Computed values

* wurtzite MnO: r2SCAN meta-GGA net magnetic moment 0.00 μB/atom
* orthorhombic Mn2TaN3 (space group Cmc21, orthorhombic): r2SCAN meta-GGA largest atomic moment 3.73 μB, magnetisation 0.00 T, lead of parallel spins over the best other order -263 meV per magnetic atom